DFT results

Compound & Space group & System & Theory & Remark & Result \\
\hline
CuMg7O8 & R-3m, No. 166 & at 15 gigapascals & mBEEF & - & average DOS within approximately ±0.4 eV of the Fermi level 0.159 states/eV per atom; spin polarization ratio near the Fermi energy -99.99 %; largest atomic spin magnetic moment 0.663 μB \\
KV2S2O & P4/mmm & -0.8% biaxial strain in the (001) plane & HSE & - & atomic volume 18 Å^3/atom \\
SiBiTe3 & P21/m & - & r2SCAN+rVV10 & - & avg. NN distance at the Si site (6 neighbors) 2.941 Å \\
PbNiY & P6_3/mmc, No. 194 & - & HSE & - & second-order elastic constant C33 104.5 GPa; second-order elastic constant C44 53.72 GPa; Poisson's ratio (Voigt–Reuss–Hill average) 0.312; polycrystalline longitudinal elastic wave velocity v_l 3.826 km/s; polycrystalline shear wave velocity 2.002 km/s; Debye temperature derived from elastic moduli 240.9 K \\
Cu2AgI4 & P-42m, No. 111 & - & GFN1-xTB (tight binding) & - & atomic volume 33 Å^3/atom \\
Ta3Si5C8 & P3m1, No. 156 & - & PET-OMat-S (machine-learned potential) & - & bulk modulus K 193 GPa \\
SrO4 & C2/c, No. 15 & strained +2.4% in shear between [100] and [010] & LDA & - & theoretical band-gap energy 0.0 eV \\
CaSnBr4 & C2/m & - & HSE & - & theoretical band-gap energy 3.3 eV \\
PtBaO3 & Cmcm, No. 63 & - & revTPSS & - & theoretical E_g^dir 0.906 eV \\
CoRu4WMo2 & C2/m, No. 12 & at 5 gigapascals & OFR2 & - & average DOS within approximately ±0.2 eV of the Fermi level 0.858 states/eV per atom \\
Sr5S4Se & C2/m & - & r²SCAN & doubtful & electron effective mass m* 0.41 m₀ \\
ZnMgO2 & I-42d, No. 122 & +1.5% (001) biaxial strain & LAK & - & electron effective mass m* 0.31 m₀ \\